{"compound": "ScGaO3", "space_group": "P63/mmc", "method": "r2SCAN", "average volume per atom [Å³ per atom]": 11}